DFT-PBEsol gives Pd₂Ca₂Sr [P4/mbm] a ΔHf of -0.51 eV/atom.